{"formula": "CuFe2Hf3(110) surface", "sg": "P4/mmm", "case": "10.9 Å slab", "xc": "SevenNet-0 (machine-learned potential)", "surface energy [J m⁻²]": 1.76}
{"formula": "Ir2Ca3Si4", "sg": "C2/m", "case": "tantalum on the calcium site (8-fold site), sublattice concentration 1/9", "xc": "PET-OMAD-S (machine-learned potential)", "energy of substitution [eV]": 1.68}
{"formula": "Al2GaInN4", "sg": "Amm2", "case": "neutral indium-on-gallium antisite defect, periodic cell with 32 atoms", "xc": "B3LYP", "calculated widest band gap in the vicinity of the Fermi level [eV]": 3.302, "calculated energy separation between the highest filled and lowest empty states [eV]": 3.302}
{"formula": "CoIr3Ni3Ru5", "sg": "Imm2", "xc": "vdW-DF2", "remark": "doubtful: it includes the strain energy of another functional's geometry", "energy relative to the composition-weighted average of Ru5Ir6Co and Ru5Ni6Co in their Immm forms [meV/atom]": 3.187}
{"formula": "PbSn3Se4", "sg": "Cmmm", "case": "S substituting for Se (next to 1 Pb and 5 Sn), 1 in 16", "xc": "PBEsol", "calculated energy separation between the highest filled and lowest empty states [eV]": 0.000}
{"formula": "Ni5PdFe3Mn", "sg": "Pmm2", "xc": "PBEsol", "bulk modulus B0 [GPa]": 119}
{"formula": "Zn2Mg2S3Te", "sg": "Cm", "xc": "PET-MAD-S 1.6 (machine-learned potential)", "remark": "without LO-TO splitting", "highest Γ-point phonon frequency [cm⁻¹]": 366}
{"formula": "In7Mg2(0001) surface", "sg": "P-31m", "case": "21.9 Å slab", "xc": "BEEF-vdW", "remark": "doubtful: the k-mesh, or the interpolation on it, may be too coarse", "workfunction [eV]": 4.14}
{"formula": "IrRhZnAl", "sg": "P-43m", "xc": "r2SCAN", "volume [Å³ per atom]": 13.3}
{"formula": "ordered TiGe0.5Si1.5(110) surface", "sg": "Pmm2", "case": "4.5 Å slab", "xc": "r2SCAN+D3(BJ)+SOC", "density of states within about 0.2 eV of the Fermi energy [states/eV per atom]": 0.536}
{"formula": "SnGe2SiO8", "sg": "P2/m", "case": "neutral Ge vacancy, 48-atom cell", "xc": "mTASK", "total spin moment per cell [μ_B]": 4, "maximum site-projected spin moment [μ_B]": 0.771}
{"formula": "cubic dimagnesium germanide", "case": "sulfur on the germanium site, doped with 12.5% sulfur", "xc": "r2SCAN", "cell parameter a [Å]": 6.358, "⟨dNN⟩ (dopant site, 8-fold coordination) [Å]": 2.840, "volume change per atom [%]": -0.428}
{"formula": "Cd4MgS3Te2", "sg": "Cm", "xc": "revM06", "calculated Eg [eV]": 2.24}
{"formula": "Bi2SnHg", "sg": "Fm-3m", "case": "gallium on the tin site, sublattice concentration 1/8", "xc": "r2SCAN", "density of states within about 0.4 eV of the Fermi energy [states/eV per atom]": 0.594}
{"formula": "SnCdK2S4(100) surface", "sg": "I-4", "case": "14.5 Å slab", "xc": "LDA", "remark": "doubtful: it includes the strain energy of another functional's geometry", "surface energy [J m⁻²]": 0.32}
{"formula": "kotulskite (palladium monotelluride)", "sg": "P6_3/mmc", "case": "(10-10) face, 3.6 Å slab", "xc": "r2SCAN", "surface energy [J m⁻²]": 0.36}